Calculated properties

[r²SCAN] half-Heusler ZrNiGe (F-43m): cell volume per atom = 16.7 Å3/atom
[r2SCAN+rVV10] MgCuP (P63mc): cell volume per atom = 14.7 Å3/atom
[MACE-MPA-0 (machine-learned potential)] UCuGa (P63/mmc): cell volume per atom = 17.7 Å3/atom
[PET-MAD-S 1.6 (machine-learned potential)] Ta2WTiC4 (I-4m2): cell volume per atom = 10.7 Å3/atom
[r2SCAN-L] Al3GaS4Se2 (Cm): cell volume per atom = 24.3 Å3/atom
[OFR2] Sr2Ag6In (P-3m1): cell volume per atom = 22.5 Å3/atom
[HSE06] CsKSiF2Br2Cl2 (F222): cell volume per atom = 29.1 Å3/atom
[PBEsol] Al3AsSb2 (I-4m2): cell volume per atom = 27.0 Å3/atom
[r2SCAN+D4] Ag4CuIn (P3m1): cell volume per atom = 17.1 Å3/atom
[r²SCAN] ScRhAu2 (I-4m2): cell volume per atom = 16.7 Å3/atom
[r²SCAN] SrLaAgSTe2 (Cmcm): cell volume per atom = 29.9 Å3/atom
[PBEsol] Ag2B2TeSe3 (P1): cell volume per atom = 19.6 Å3/atom
[PET-MAD-S 1.6 (machine-learned potential)] ZrTiGe2Te2 (P4mm): cell volume per atom = 21.1 Å3/atom
[MACE-MPA-0 (machine-learned potential)] AgCo4MnTe8 (F-43m): cell volume per atom = 23.4 Å3/atom
[HSE06] Cs4CdHgTe4 (I222): cell volume per atom = 46.8 Å3/atom
[r2SCAN+rVV10] Ca2MnBiO6 (C2/m) (remark: not the ground state): cell volume per atom = 12.3 Å3/atom
[HSE06] Al8P5Bi3 (Pm): cell volume per atom = 24.1 Å3/atom
[r2SCAN+D3(BJ)] indium(II) selenide (Cmcm): cell volume per atom = 29.7 Å3/atom
[LDA] Te2As2S (R-3m): cell volume per atom = 24.5 Å3/atom
[PBEsol] Ce2Ni2Al3Si5 (Cm): cell volume per atom = 16.1 Å3/atom
[PET-OMat-S (machine-learned potential)] ordered Ba0.5Ca0.5 (P4/nmm) (remark: doubtful: it relaxed to a cell whose proportions differ from the given one's by over 8%): cell volume per atom = 53.0 Å3/atom
[MACE-MPA-0 (machine-learned potential)] Bi3TeSe3 (P21/m) (remark: doubtful: it relaxed to a cell whose proportions differ from the given one's by over 8%): cell volume per atom = 33.8 Å3/atom
[rVV10] TaHf2S4Se2 (Cm): cell volume per atom = 22.7 Å3/atom
[r²SCAN] GdMn2Si2 (I4/mmm): cell volume per atom = 16.0 Å3/atom